crystal, space group, theory, result
Zr-V-Pd compound ZrVPd6, P4/mmm, DFT (r2SCAN), Zr magnetic moment -0.03 μ_B; V magnetic moment 1.81 μ_B
yttrium magnesium manganese oxide YMg30MnO32, P4/mmm, r2SCAN+U, Mn magnetic moment 3.90 μ_B
Sc-Mn-Ga compound Sc6MnGa2, P-62m, DFT (r2SCAN), Mn magnetic moment 3.55 μ_B; Ga magnetic moment 0.07 μ_B
rubidium strontium plutonium bromide RbSrPuBr6, P-31c, r2SCAN+U, Pu magnetic moment 4.81 μ_B
Sr-In-Ga compound Sr12InGa6, Im-3, DFT (r2SCAN), Sr magnetic moment 0.05 μ_B; Ga magnetic moment 0.05 μ_B
yttrium silver manganese sulfide Y3Ag4MnS8, C2/m, DFT (r2SCAN), Mn magnetic moment 3.83 μ_B
ytterbium rhenium oxide YbRe3O12, P6_3/m, DFT (r2SCAN), Yb magnetic moment 0.96 μ_B
Ra4CoRe2O12, R-3m, r2SCAN+U, Co magnetic moment 2.67 μ_B
LaNiRhSbAs, P4/nmm, DFT (r2SCAN), Rh magnetic moment 0.25 μ_B
Co-Ni-Al compound CoNi14Al, Amm2, DFT (r2SCAN), Co magnetic moment 1.81 μ_B; Al magnetic moment -0.05 μ_B
Fe-Pt compound FePt2, I4_1/amd, DFT (r2SCAN), Fe magnetic moment 3.41 μ_B
TiVRhGa, F-43m, DFT (r2SCAN), Ti magnetic moment 0.26 μ_B; V magnetic moment 2.26 μ_B; Rh magnetic moment 0.07 μ_B; Ga magnetic moment -0.03 μ_B
Mn-Ni-Pt compound MnNi4Pt5, Pmmm, DFT (r2SCAN), Mn magnetic moment -3.94 μ_B
Hg2Cr2TaSe6, C2/m, r2SCAN+rVV10, Hg magnetic moment -0.05 μ_B; Cr magnetic moment 2.81 μ_B; Ta magnetic moment 0.05 μ_B
lithium cadmium iridium fluoride Li2CdIrF8, Cmmm, DFT (r2SCAN), Ir magnetic moment 0.50 μ_B
Sr3Ca2Bi3, P63/mcm, r2SCAN+rVV10, Sr magnetic moment 0.06 μ_B
V-Fe-Ni compound V6Fe5Ni, Immm, DFT (r2SCAN), Ni magnetic moment -0.51 μ_B
Sc-Ni compound ScNi12, I4/mmm, DFT (r2SCAN), Sc magnetic moment -0.15 μ_B
cesium oxide CsO2, C2/m, DFT (r2SCAN), O magnetic moment 0.32 μ_B
chromium manganese cobalt germanide CrMnCoGe, F-43m, DFT (r2SCAN), Cr magnetic moment 2.71 μ_B; Mn magnetic moment -2.30 μ_B; Co magnetic moment 1.48 μ_B
C18H18Eu2N2O22, P-1, r2SCAN+rVV10, Eu magnetic moment 5.97 μ_B
thallium titanium chloride TlTi2Cl6, C2/m, r2SCAN+U+rVV10, Ti magnetic moment 1.19 μ_B
K3NpSi2O8, C2/m, DFT (r2SCAN), Np magnetic moment 1.81 μ_B
VPO4·H2O, C2/c, r2SCAN+U, V magnetic moment 1.53 μ_B